DFT results

Task: estimate the r²SCAN result for Mn2Ga2Ge (P-3m1, #164).
Answer: magnetic moment 1.03 μ_B/atom

Task: estimate the PBEsol+SOC result for Mg2Co3Ga (R-3m, #166).
Answer: magnetic moment 0.63 μ_B/atom